Computed values

pair of neutral Cr and Rh atoms in vacuum, pair energy minus the sum of the isolated-atom energies, lowest state found by scalar-relativistic MP2 (remark: not checked against measurements) → interaction energy at a separation of 0.3 Å 7152.6 eV, interaction energy at a separation of 0.35 Å 4790.2 eV, interaction energy at a separation of 0.4 Å 3342.0 eV, interaction energy at a separation of 0.45 Å 2396.0 eV, interaction energy at a separation of 0.5 Å 1760.9 eV, interaction energy at a separation of 0.6 Å 986.1 eV
an isolated pair of neutral Sr and Te atoms, lowest electronic state found, relative to the separate atoms by scalar-relativistic MP2 (remark: not checked against measurements) → interaction energy at a separation of 0.9 Å 381.1 eV, interaction energy at a separation of 1 Å 251.1 eV, interaction energy at a separation of 1.1 Å 171.1 eV, interaction energy at a separation of 1.2 Å 118.7 eV, interaction energy at a separation of 1.3 Å 82.64 eV, interaction energy at a separation of 1.4 Å 57.40 eV
pair of neutral Se and Cd atoms in vacuum, pair energy minus the sum of the isolated-atom energies, lowest state found by scalar-relativistic r2SCAN (remark: not checked against measurements) → interaction energy at a separation of 2.2 Å -0.874 eV, interaction energy at a separation of 2.4 Å -1.011 eV
pair of neutral Xe and Re atoms in vacuum, pair energy minus the sum of the isolated-atom energies, lowest state found by scalar-relativistic MP2 (remark: not checked against measurements; lacks spin-orbit coupling, which matters here) → interaction energy at a separation of 3.25 Å 0.206 eV, interaction energy at a separation of 3.5 Å 0.080 eV, interaction energy at a separation of 3.75 Å 0.012 eV
an isolated pair of neutral Rb and Pt atoms, lowest electronic state found, relative to the separate atoms by scalar-relativistic r2SCAN (remark: not checked against measurements; lacks spin-orbit coupling, which matters here) → interaction energy at a separation of 1.1 Å 146.3 eV, interaction energy at a separation of 1.2 Å 91.88 eV, interaction energy at a separation of 1.3 Å 57.77 eV, interaction energy at a separation of 1.4 Å 35.98 eV, interaction energy at a separation of 1.5 Å 21.92 eV, interaction energy at a separation of 1.6 Å 12.86 eV
pair of neutral O and F atoms in vacuum, pair energy minus the sum of the isolated-atom energies, lowest state found by scalar-relativistic MP2 (remark: not checked against measurements) → interaction energy at a separation of 0.8 Å 22.95 eV, interaction energy at a separation of 0.9 Å 9.832 eV, interaction energy at a separation of 1 Å 3.089 eV, interaction energy at a separation of 1.1 Å -0.235 eV, interaction energy at a separation of 1.2 Å -1.720 eV
pair of neutral F and Xe atoms in vacuum, pair energy minus the sum of the isolated-atom energies, lowest state found by scalar-relativistic r2SCAN (remark: not checked against measurements) → interaction energy at a separation of 1.1 Å 48.44 eV, interaction energy at a separation of 1.2 Å 29.42 eV, interaction energy at a separation of 1.3 Å 17.91 eV, interaction energy at a separation of 1.4 Å 10.89 eV, interaction energy at a separation of 1.5 Å 6.563 eV, interaction energy at a separation of 1.6 Å 3.845 eV
pair of neutral Mn and Cs atoms in vacuum, pair energy minus the sum of the isolated-atom energies, lowest state found by scalar-relativistic PBE0 (remark: not checked against measurements) → interaction energy at a separation of 0.3 Å 8501.6 eV, interaction energy at a separation of 0.35 Å 5748.9 eV, interaction energy at a separation of 0.4 Å 4038.7 eV, interaction energy at a separation of 0.45 Å 2897.7 eV, interaction energy at a separation of 0.5 Å 2077.8 eV, interaction energy at a separation of 0.6 Å 1120.4 eV
an isolated pair of neutral Ga and Tl atoms, lowest electronic state found, relative to the separate atoms by scalar-relativistic r2SCAN (remark: not checked against measurements; lacks spin-orbit coupling, which matters here) → interaction energy at a separation of 1.1 Å 132.8 eV, interaction energy at a separation of 1.2 Å 83.73 eV, interaction energy at a separation of 1.3 Å 53.20 eV, interaction energy at a separation of 1.4 Å 33.92 eV, interaction energy at a separation of 1.5 Å 21.56 eV, interaction energy at a separation of 1.6 Å 13.55 eV
pair of neutral B and Hf atoms in vacuum, pair energy minus the sum of the isolated-atom energies, lowest state found by scalar-relativistic Hartree-Fock (remark: not checked against measurements; lacks spin-orbit coupling, which matters here) → interaction energy at a separation of 0.7 Å 188.2 eV, interaction energy at a separation of 0.8 Å 112.4 eV, interaction energy at a separation of 0.9 Å 67.40 eV, interaction energy at a separation of 1 Å 40.92 eV, interaction energy at a separation of 1.1 Å 25.41 eV, interaction energy at a separation of 1.2 Å 16.24 eV
pair of neutral Ti and Tl atoms in vacuum, pair energy minus the sum of the isolated-atom energies, lowest state found by scalar-relativistic Hartree-Fock (remark: not checked against measurements) → interaction energy at a separation of 0.3 Å 10000.2 eV, interaction energy at a separation of 0.35 Å 6700.9 eV, interaction energy at a separation of 0.4 Å 4593.8 eV, interaction energy at a separation of 0.45 Å 3244.6 eV, interaction energy at a separation of 0.5 Å 2362.4 eV, interaction energy at a separation of 0.6 Å 1325.8 eV
pair of neutral F and Pt atoms in vacuum, pair energy minus the sum of the isolated-atom energies, lowest state found by scalar-relativistic CCSD(T) (remark: not checked against measurements; lacks spin-orbit coupling, which matters here) → interaction energy at a separation of 1.4 Å 3.749 eV, interaction energy at a separation of 1.5 Å 0.078 eV, interaction energy at a separation of 1.6 Å -1.927 eV
pair of neutral F and Se atoms in vacuum, pair energy minus the sum of the isolated-atom energies, lowest state found by scalar-relativistic Hartree-Fock (remark: not checked against measurements) → interaction energy at a separation of 1 Å 40.64 eV, interaction energy at a separation of 1.1 Å 21.84 eV, interaction energy at a separation of 1.2 Å 11.04 eV, interaction energy at a separation of 1.3 Å 4.893 eV, interaction energy at a separation of 1.4 Å 1.492 eV, interaction energy at a separation of 1.5 Å -0.285 eV
pair of neutral Al and In atoms in vacuum, pair energy minus the sum of the isolated-atom energies, lowest state found by scalar-relativistic r2SCAN (remark: not checked against measurements) → interaction energy at a separation of 0.5 Å 1201.0 eV, interaction energy at a separation of 0.6 Å 692.8 eV, interaction energy at a separation of 0.7 Å 429.2 eV, interaction energy at a separation of 0.8 Å 273.9 eV, interaction energy at a separation of 0.9 Å 170.2 eV, interaction energy at a separation of 1 Å 106.7 eV
pair of neutral Y atoms in vacuum, pair energy minus the sum of the isolated-atom energies, lowest state found by scalar-relativistic Hartree-Fock (remark: not checked against measurements) → interaction energy at a separation of 0.3 Å 9509.5 eV, interaction energy at a separation of 0.35 Å 6345.7 eV, interaction energy at a separation of 0.4 Å 4459.3 eV, interaction energy at a separation of 0.45 Å 3264.1 eV, interaction energy at a separation of 0.5 Å 2332.0 eV, interaction energy at a separation of 0.6 Å 1271.9 eV
pair of neutral Pd and Xe atoms in vacuum, pair energy minus the sum of the isolated-atom energies, lowest state found by scalar-relativistic PBE0 (remark: not checked against measurements) → interaction energy at a separation of 0.8 Å 692.9 eV, interaction energy at a separation of 0.9 Å 442.5 eV, interaction energy at a separation of 1 Å 281.0 eV, interaction energy at a separation of 1.1 Å 177.9 eV, interaction energy at a separation of 1.2 Å 113.1 eV, interaction energy at a separation of 1.3 Å 72.34 eV